When chalcopyrite ZnSiAs2 (I-42d) (+1.2% uniaxial strain along [001]) is calculated with HSE06 (remark: doubtful), the me* is 0.30 m₀.

When 3R-CuAlO2 (+1% uniaxial strain along [1-100]) is calculated with AM05, the calculated bandgap is 1.94 eV.